Simulation summary

crystal, space group, case, functional, remark, calculated electronic gap between occupied and empty levels [eV]
ZrHfS2Se2, "P-3m1, #164", "Bi-for-Hf substitution (BiHf), 1 in 4", r2SCAN+D3(BJ), -, 0.000
In5As2Sb3, "Cm, #8", "neutral In vacancy defect (VIn) (site 5 of 5), 30-atom cell", r²SCAN, -, 0.000
WMoSSe3, P3m1, "N substituting for Se (site 1 of 3), 1 in 12", rev-vdW-DF2, -, 0.000
HgCd3STe2Se, "Cm, #8", -, rev-vdW-DF2, -, 0.042
Ga4Te3Se, "P3m1, #156", "neutral Te-on-Se antisite defect (TeSe), 32-atom cell", HSE06@PBE, -, 0.816
argutite (germanium dioxide), -, "N-for-O substitution (NO), 1 in 16", r2SCAN+rVV10, -, 1.581
BiSb3Se2Te4, "Cm, #8", "Pb-for-Sb substitution (PbSb) (site 3 of 3), 1 in 9", r2SCAN+rVV10, "doubtful: the moment doesn't fit the electron count, so bands are partly filled on this k-mesh", 0.000
trigonal tellurium, "P3221, #154", "neutral native Te interstitial (Te_{i}), 27-atom cell", PBE+D4, -, 0.000
GeSi7, "Amm2, #38", "neutral Si vacancy defect (VSi) (site 1 of 5), 32-atom cell", GFN1-xTB (tight binding), -, 0.000
NbGaC2, "P63mc, #186", "neutral C vacancy defect (VC) (next to 1 Ga and 3 Nb), 32-atom cell", HSE03, "doubtful: the step to a band edge, which was taken from another method's bands, may not hold here", 0.000
SnSiGe2, P3m1, "neutral Sn-on-Ge antisite (site 1 of 6), 36-atom cell", HSE03, "doubtful: the step to a band edge, which was taken from another method's bands, may not hold here", 0.000
MgZn7S6Se2, P3m1, "Sb substituting for S (site 6 of 6), 16.7% Sb", PBEsol, -, 0.000
Ga2CaP2, "P63/mmc, #194", "neutral P vacancy defect (VP), 30-atom cell", MS2, "doubtful: the moment doesn't fit the electron count, so bands are partly filled on this k-mesh", 0.000
MoWSe2Te2, "P3m1, #156", "As-for-Se substitution (AsSe) (next to 3 Mo), 1 in 8", rev-vdW-DF2, -, 0.000
chalcopyrite SnCdSb2, -, "In-for-Sn substitution (InSn), under +0.75% of biaxial strain in the (001) plane, 25% In", r2SCAN+D3(BJ), -, 0.000
CuMgP, "Pnma, #62", "neutral P vacancy defect (VP), 24-atom cell", PBEsol, -, 0.000
GaAl4As4Sb, Cm, "Te substituting for As (site 4 of 4), 1 in 12", LDA, -, 0.000
Al4CdZnO8, "F-43m, #216", "neutral Cd-on-Al antisite defect (CdAl), 28-atom cell", revPBE, -, 0.000
Zn2Mg6Te7I, "Cm, #8", close pair, HSE06, -, 1.367
rock-salt tin selenide, "Fm-3m, #225", -, PBE, "doubtful: the k-points may have missed a band edge, or a crossing of bands", 0.103
Ga3As2Sb, P3m1, -, PBE+D3(BJ), -, 0.000
AlGa2AsSb2, "C2, #5", -, PBE+D3, -, 0.132
Si7Ge6Sn, "Cm, #8", "P-for-Si substitution (PSi) (site 6 of 7), 1 in 21", GFN1-xTB (tight binding), -, 0.000
RuAl2, Fddd, -, PBE, -, 0.074